First-principles data

PBEsol ΔSCF on r2SCAN+rVV10 geometries predicts that a surface Zn atom (bonded to 3 O, and to F of the adsorbate; 0.1 Å above the adsorbate-free surface's top heavy atom; Zn-O 1.96 to 2.09 Å, Zn-adsorbate F 1.90 Å) beside reacted NF3 (split into FN (on O) and 2 × F (on Zn)) on clean (10-10) surface of wurtzite ZnO (coverage 0.75 per nm²) (remark: its lab check passed, but had no case like this; its calibration, in a metal, may not carry over; other products may be lower) has a core-level Zn 2p3/2 binding energy (from the vacuum level of the adsorbate-free surface, calibrated to one measured line) of 1026.71 eV.
HSE06 ΔSCF on r2SCAN+rVV10 geometries predicts that a Zn atom (in HOZn; bonded to O, and to 2 O of the surface) of the adsorbed product of the step O-ZnEt* + H2O → O-Zn(OH)* + C2H6 (earlier: ZnEt2 binds at O-H and loses Et as C2H6) on surface-hydroxylated m-HfO2(-111) (2.3 OH_t and 2.3 OH_br per nm²) (coverage 0.76 per nm²) (remark: its lab check passed, but had no case like this; its calibration, in a metal, may not carry over; the product may have lower forms) has a core-level Zn 2p3/2 binding energy (from the vacuum level of the adsorbate-free surface, calibrated to one measured line) of 1027.65 eV.